Computed values

Calculations on a 3-atom Ir cluster on Ru(0001) (lowest form found, unreacted with the surface) with GGA-PBEsol (remark: the same calculation in r2SCAN+rVV10 missed its lab check) yield a binding energy per atom against isolated adatoms (positive if bound) of 0.40 eV, an energy to detach one atom as an isolated adatom of 0.72 eV, an energy per atom relative to the bulk metal of 1.10 eV and a binding energy per atom against free atoms (positive if bound) of 7.28 eV. Calculations on acetic acid adsorbed on hydroxylated m-ZrO2(-111) surface (4.5 bridging OH/nm²) (A = 1.33 nm² per cell) with transition-state theory on HSE06-D3(BJ)//r2SCAN+rVV10 (remark: not checked against measurements; includes a rearrangement of the surface) yield a Arrhenius activation energy of molecular desorption (250 °C) of 1.53 eV, a log10 of the rate constant of molecular desorption in s⁻¹ (150 °C) of -1.2, a log10 of the rate constant of molecular desorption in s⁻¹ (250 °C) of 2.3, a log10 of the rate constant of molecular desorption in s⁻¹ (350 °C) of 4.7 and a log10 of the rate constant of molecular desorption in s⁻¹ (450 °C) of 6.3. Calculations on polar o-HfO2 with 6.25% of the cations replaced by Sc and 1.56% of the O sites left vacant as compensation ((001) film with εxx = εyy = +1% in the film plane, one quasirandom Hf30Sc2O63 supercell, monodomain, index 1 for the long axis, index 3 for the polarization direction relative to fluorite) with GGA-PBEsol (remark: not checked against measurements) yield an elastic constant C11 of 332 GPa, an elastic constant C22 of 375 GPa, an elastic constant C33 of 369 GPa, an elastic constant C23 of 120 GPa, an elastic constant C13 of 101 GPa and an elastic constant C12 of 121 GPa. With HSE06 on r2SCAN geometries, we obtain for a Zn atom (bonded to 4 O; 3.19 Å from the defect) at interstitial H (charge -1; as H on metal; nearest metals Zn at 1.7 Å, Zn at 1.9 Å, Zn at 2.3 Å, Zn at 2.6 Å and Zn at 3.1 Å) in amorphous In-Zn mixed oxide with a molar In-to-Zn ratio of 1:5 (remark: such values missed their lab check; a learned potential made the glass; usually not the lowest form at this charge) a quadrupole coupling C_Q of ⁶⁷Zn of -18.0 MHz. With HSE, we obtain for a vacancy of Ga in beta-Ga2O3 in C2/m (on the Ga site with 4 O neighbours at a mean 1.84 Å, net spin 1 μB at charge -2 and 0 μB at charge -3, in a metastable form at charge -3) (remark: one charge is never the lowest (negative U); an unsure charge correction; the host also self-traps holes; such energies were too low in their lab check) a vertical emission energy if radiative (hole capture at charge -3) of 1.10 eV and a vertical photoionization energy (hole release from charge -2) of 3.63 eV. Calculations on a Zn atom (bonded to 4 O at 1.90 to 2.07 Å) in low-density a-InGaZnO4 (ρ = 4.75 g/cm³) (quenched structure 8, no defects) with r²SCAN (remark: such values missed their lab check; a learned potential made the glass) yield a quadrupole coupling C_Q of ⁶⁷Zn of 21.3 MHz and a field-gradient asymmetry η of 0.88. With optB88-vdW//rev-vdW-DF2, we obtain for the reaction CHCHCHCHCHCHCCH* + O* → CHCHCHCHCHCHCC* + OH* on Cu(111) (remark: the same calculation in rev-vdW-DF2 missed its lab check; close to its periodic image, so may depend on the cell's size) an activation barrier from the separately adsorbed reactants of 0.67 eV. Calculations on thermal ALD of NiSi2 on Si-terminated NiSi2(111) from Ni(CO)4, then Si2Cl6, then H2 (doses: 10 Pa for 2 s then 100 Pa for 10 s then 100 Pa for 10 s, with 5 s purges) with a mean-field microkinetic model on optB88-vdW//rev-vdW-DF2 (worse than guessing on published processes) (remark: this model missed its lab check; growth from the precursor alone may be false; the model has no sink for the precursor's carbon, so any that stays limits growth; saturation is unsure, as dense layers rebuild the surface; unlimited, CVD-like growth from an endless supply of gas, off the film's composition; not yet steady) yield a net Ni growth per cycle (200 °C) of 0.18 atoms/nm² and a net Si growth per cycle (200 °C) of 0.00 atoms/nm². Calculations on a surface Si atom (bonded to 3 Si, and to Hf of the adsorbate; 0.2 Å above the adsorbate-free surface's top heavy atom) beside the adsorbed product of the step Si-H* + Hf(NEt2)4 → Si-Hf(NEt2)3* + HNEt2 on Si(100)-(2×1) with the dangling bond of every dimer atom saturated by one H (surface coverage 0.85 nm⁻²) with r2SCAN on r2SCAN+rVV10 geometries (remark: the product may have lower forms) yield a Bader charge of Si (ground state) of -0.25 e and a Bader charge of Si (with the core hole, counting its charge) of -1.35 e. With LDA, we obtain for wurtzite AlN co-doped with Zn (8.33% of cation sites) and Zr (8.33% of cation sites) ((0001) film, +3% biaxial strain, one Al40Zn4Zr4N48 SQS, single-domain) (remark: not checked against measurements) a piezoelectric constant e33 of 2.82 C/m², a piezoelectric constant e31 of -0.56 C/m², a piezoelectric constant e15 of -0.17 C/m² and a piezoelectric constant e31,f of a clamped film of -2.08 C/m². Calculations on the reaction Zn* + 2 F* + DME(g) → Zn vacancy + ZnF2(DME)(g) (DME = 1,2-dimethoxyethane) at a top Zn atom (originally bonded to 4 F and 1 O) on F-terminated wurtzite ZnO(10-10) with 11.9 F/nm² (surface area of 1.34 nm² per cell) with r2SCAN+rVV10 (remark: not checked against measurements; the surface is metastable, as it has a lower form) yield an overall reaction energy per atom removed of 1.54 eV. With GGA-PBEsol, we obtain for antipolar orthorhombic (Pbca) ZrO2 doped with 6.25 cat.% Sc, charge-compensated by oxygen vacancies on 1.56% of the O sites (film constrained in plane to the (111) net of the polar phase, biaxially strained by +1%, own lowest-energy orientation, alloy modeled by one Zr30Sc2O63 SQS) (remark: not checked against measurements) an energy relative to the polar Pca21 film of -4.7 meV per formula unit. With ωB97X-D3(BJ), we obtain for the insertion reaction Al(CH3)3 + SiCl2 → Al(SiCl2CH3)(CH3)2 in the gas phase a Hirshfeld charge on the Al in the product of 0.50 e and a Hirshfeld charge on the Si in the product of 0.20 e. With LDA, we obtain for w-Al0.67Sc0.33N:La with La at 16.7% of cation sites ((0001) epitaxial film, +3% biaxial strain, alloy modeled by one Al24Sc16La8N48 SQS) (remark: not checked against measurements) a static permittivity perpendicular to c (at fixed strain) of 14.13 and a static permittivity along c (at fixed strain) of 19.59. With r2SCAN with HSE06 band edges, we obtain for Ge substituting for Al (Ge_{Al}) in Y3Al5O12 garnet (24d site, 4 oxygen neighbours, average distance 1.77 Å, growth conditions that minimize the formation energy, with germanium at 0 eV and aluminum at -4.01 eV relative to the pure elements) (remark: not checked against measurements) a formation energy with Fermi level at valence band top (charge +1) of -3.48 eV, a formation energy with Fermi level at valence band top (charge -1) of 7.07 eV and a formation energy with Fermi level in mid gap of -0.36 eV. Calculations on C on O's site next to Sn on Si's site in α-quartz SiO2 in P3221 (charge +1, spin 1/2, about C1 symmetry, nucleus: Sn with 2 O at 1.97 to 2.30 Å, part of the defect, 3.03 Å from the atom with the most spin) with HSE (remark: this charge is never the stable one; the isotropic part lacks core polarization) yield an isotropic ¹¹⁹Sn hyperfine coupling a of -81.9 MHz and an axial ¹¹⁹Sn hyperfine coupling b (A∥ = a + 2b) of -37.8 MHz. With B2GP-PLYP-D3(BJ)//ωB97X-D3(BJ), we obtain for the gas-phase dissociative ionization e⁻ + BH3(NCMe) → BH3⁺ + MeCN + 2 e⁻ (NCMe: acetonitrile) (remark: not checked against measurements) a thermochemical threshold energy at 0 K of 12.66 eV. Calculations on a Si atom (in ClSi; bonded to Cl, and to 3 Ir of the surface) of reacted SiCl2 (split into ClSi (on Ir) and Cl (on Ir)) on clean (111) surface of iridium (surface coverage 0.98 nm⁻²) with r2SCAN on r2SCAN+rVV10 geometries (remark: other products may be lower) yield a Bader charge of Si (ground state) of 1.90 e, a Bader charge of Si (with the core hole, counting its charge) of 0.71 e and an adsorbate's gain of Bader electrons with the core hole (which overstates the charge transfer) of 1.97. With PBEsol ΔSCF on r2SCAN+rVV10 geometries, we obtain for a Si atom (in Cl3Si; bonded to 3 Cl, and to Rh of the surface) of reacted SiCl4 (split into Cl3Si (on Rh) and Cl (on Rh)) on bare Rh(111) (coverage 1.01 per nm²) (remark: not checked against measurements; other products may be lower) a core-level Si 2p3/2 binding-energy shift (relative to Si bonded to 4 Cl in gaseous SiCl4, after adding the adsorbate-free surface's work function) of -3.32 eV. With rev-vdW-DF2, we obtain for CHOH(ads) → COH(ads) + H(ads) on the Ni(111) surface (remark: not checked against measurements) a reaction energy (each species adsorbed separately) of -0.74 eV. Calculations on H_O (one H on an O site) in amorphous In-Ga-Zn oxide with In:Ga:Zn = 10:1:1 (H attached to both Ga (1.63 Å) and In (2.33 Å), 2.79 Å from the closest O, charge state q = +1) with r²SCAN (remark: a learned potential made the glass; this method's wavenumbers just missed their lab check) yield a highest harmonic wavenumber of H of 1562 cm-1 and a Bader charge of H of -0.46 e. With scalar-relativistic ωB97M-V, we obtain for an isolated pair of neutral Ar and Re atoms (lowest electronic state found, relative to the separate atoms) (remark: not checked against measurements) an interaction energy (0.7 Å apart) of 598.0 eV, an interaction energy (0.8 Å apart) of 363.6 eV and an interaction energy (0.9 Å apart) of 225.2 eV. Calculations on the reaction Si-CH3 + HCl → Si-Cl + CH4 of one molecule with one Si-CH3 bond in porous low-k organosilicate glass (SiCOH) with two methyl groups per three Si atoms (simulated as Si27C18O45H54) (at one 1.84 Å bond picked for a low transition state, with the attacked Si bonded to O at 1.61, O at 1.63, O at 1.63 and C at 1.84 Å, and the leaving C to 3 H and 1 Si at angles of 111°, 111° and 112° to the bond) with transition-state theory on r2SCAN+rVV10 (remark: not checked against measurements; the glass is a bond-switching model; may be several orders of magnitude too high; no tunnelling or back reaction) yield a log10 of the rate constant in s⁻¹ (once the molecule is beside the bond, 25 °C) of -19.3 and a log10 of the rate per bond in s⁻¹ (in equilibrium with the gas at 1 bar, 25 °C) of -19.7. Calculations on the reaction HfCp(NMe2)3 → C11H22HfN3* + H* (by C-H scission; HfCp(NMe2)3 = (cyclopentadienyl)tris(dimethylamido)hafnium) at a full inhibitor layer of thiophene (bound by thiophene → C4H4S*; 2.7 per nm²) on bare W(110) (1.48 nm² cell, gas at 10 Pa) with transition-state theory on optB88-vdW//r2SCAN+rVV10 (remark: not checked against measurements; with estimated vibrations) yield a Arrhenius activation energy of the reaction from the adsorbed state (250 °C) of 0.99 eV, a log10 of the rate constant of the reaction from the adsorbed state in s⁻¹ (250 °C) of -1.3 and a log10 of the reaction probability per collision (250 °C) of -10.6. Calculations on Fe substituting for Si (Fe_{Si}) in beta-Si3N4 in P63/m with DD-RSH-CAM yield a distance from the Fe atom to its nearest neighbour, N (charge -1) of 1.90 Å, a displacement of the Fe atom from the lattice site (charge -1) of 0.05 Å, a distance from the Fe atom to its nearest neighbour, N (charge -2) of 1.96 Å and a displacement of the Fe atom from the lattice site (charge -2) of 0.09 Å. Calculations on CH3(ads) on IrSi(011) (b < a < c setting) with outermost Si layer with r2SCAN+rVV10//rev-vdW-DF2 (remark: the same calculation in rev-vdW-DF2 missed its lab check) yield an adsorption energy (negative if bound) of -2.71 eV and a formation energy (against CH4(g) and H2(g)) of -0.37 eV. With ωB97M-V//r2SCAN+rVV10, we obtain for the reaction In(CH3)3(g) + H* → In(CH3)2* + CH4(g) (exchange with a surface group; the molecule's C atom bonds to the surface group's H atom, and the rest of the molecule stays on the surface) at a surface N atom on H-covered AlN(000-1) surface (H coverage of 3/4 monolayer, surface supercell of 1.00 nm²) (remark: not checked against measurements) an adsorption energy before reaction (negative if bound) of -1.83 eV, a reaction energy (from the separated reactants to the separated products) of -1.32 eV, a reaction energy (from the separated reactants to the adsorbed products, before desorption) of -1.54 eV and a desorption energy of the gaseous product of 0.22 eV. With PBEsol (partly with r2SCAN force constants) + T-matrix and Boltzmann transport, we obtain for Ga substituting for Si (Ga_{Si}) in zinc-blende GeSi in F-43m (modeled as ordered, q = -1 defects at 1E20/cm³, no phonon scattering by electrons or holes) (remark: the same calculation in r2SCAN missed its lab check on dopants that give free carriers; the real, disordered material conducts heat much less well) a mean phonon-defect scattering rate from the mass change alone (0.5 THz) of 0.0040 ns⁻¹, a mean phonon-defect scattering rate from the mass change alone (1 THz) of 0.075 ns⁻¹, a mean phonon-defect scattering rate from the mass change alone (1.5 THz) of 0.54 ns⁻¹, a mean phonon-defect scattering rate from the mass change alone (2 THz) of 4.2 ns⁻¹, a mean phonon-defect scattering rate from the mass change alone (3 THz) of 15 ns⁻¹ and a mean phonon-defect scattering rate from the mass change alone (4 THz) of 9.5 ns⁻¹. Calculations on dissociation of adsorbed CH2CH into C2H2* and H* on Si-terminated t-WSi2(112) (tetragonal) with harmonic transition-state theory on RPBE//rev-vdW-DF2 yield a log10 of the forward rate constant in s⁻¹ (200 °C) of -2.7, a log10 of the forward rate constant in s⁻¹ (300 °C) of 0.0, a log10 of the forward rate constant in s⁻¹ (400 °C) of 1.9 and a log10 of the backward rate constant in s⁻¹ (300 °C, per site at unit coverages) of 0.0. Calculations on a shorted SrRuO3(001)/PbTiO3(001)/SrRuO3(001) MFM stack (tetragonal P4mm ferroelectric, SrO electrode termination) (17 cation planes thick, ending in TiO2, cubic perovskite SrRuO3 strained to fit the film, abrupt single-domain model, with Hf in place of all the outermost cations at its top interface, polarized toward the top interface, planes counted from the interface that the polarization points away from) with r2SCAN+rVV10 (remark: not checked against measurements) yield a density of states at the Fermi level in cation plane 1 of 0.011 per eV per cation, a density of states at the Fermi level in cation plane 2 of 0.0023 per eV per cation, a density of states at the Fermi level in cation plane 3 of 0.00026 per eV per cation, a density of states at the Fermi level in cation plane 4 of 8.8e-05 per eV per cation, a density of states at the Fermi level in cation plane 5 of 1.2e-05 per eV per cation and a density of states at the Fermi level in cation plane 6 of 2.7e-06 per eV per cation. Calculations on the reaction Ta(NH3)Cp(CO)2* → Ta(NH3)Cp(CO)* + CO* on N-terminated ε-TaN(10-11) with optB88-vdW//rev-vdW-DF2 (remark: this method puts whole depositions too far uphill; a bond is so stretched that an adsorbate may be little more than its pieces; a pose with a barely broken bond is lower) yield a reaction energy (each species adsorbed separately) of -0.27 eV. With r2SCAN+rVV10, we obtain for the removal of one surface atom as Pt(g) on Cl-adsorbed Pt(110) (θ = 4.6 Cl/nm², initially adsorbate-free surface) (surface area of 0.87 nm² per cell) (remark: not checked against measurements; an upper bound; its electronic state is in doubt) a removal energy (at the easiest site found, with any ligands taken from the surface) of 6.38 eV.